(101)-oriented alpha-cristobalite SiO₂ with a silanol number of 4.9 OH/nm2 (all single silanols), reaction O-SiCl3* + N2H4 → O-SiCl2(NHNH2)* + HCl (co-reactant's ligand exchange; following O-H* + SiCl4 → O-SiCl3* + HCl; the grafted Si is bonded to one O of the surface), 1.63 nm² surface cell | HSE06-D3(BJ)//r2SCAN+rVV10 with a ωB97M-V cluster correction (remark: not checked against measurements) | adsorption energy before reaction (negative if bound) -0.99 eV | reaction energy (from the separated reactants to the separated products) 0.04 eV | reaction energy (from the separated reactants to the adsorbed products, before desorption) -0.33 eV | desorption energy of the gaseous product 0.37 eV